With PET-OMAD-S (machine-learned potential), we obtain for intermetallic TaMo [R-3m] (+4.5% (0001) biaxial strain, out-of-plane dimension fixed) an E_strained − E_unstrained of 86.98 meV atom⁻¹ and an average in-plane normal stress (+ tensile, − compressive) of 17.42 GPa. Calculations on Sn2HfGeAs4 [Cm] with DFT (LDA) yield an enthalpy of formation of 0.05 eV per atom. With DFT (LDA), we obtain for KLiPb2Cl6 [P4/mmm] a ρ of 3.368 g/cm3, an average nearest-neighbor distance of 2.971 Å, a cell parameter a of 5.490 Å, a lattice parameter c of 11.01 Å and a K-site bond length averaged over the 12 nearest neighbours of 3.905 Å. With DFT-PBEsol, we obtain for Zr3GeO8 [Amm2] (remark: doubtful: it includes the strain energy of another functional's geometry) an enthalpy of formation of -2.96 eV per atom.